First-principles data

## Dy-Pd-In compound Dy<sub>2</sub>Pd<sub>2</sub>In (P4/mbm), (100) slab, outermost layer In, subsurface Pd
r²SCAN results
workfunction: 4.1 eV

## copper germanium telluride (Imm2), (011) slab, outermost layer Te, subsurface Ge
r2SCAN+rVV10 results
workfunction: 5.3 eV

## Heusler YCu<sub>2</sub>In (Fm-3m), (100) slab, outermost layer YIn, subsurface 2 Cu
r²SCAN results
workfunction: 3.6 eV

## β-copper(II) selenide, (001) slab, outermost layer Se, subsurface Cu
r²SCAN results
workfunction: 5.8 eV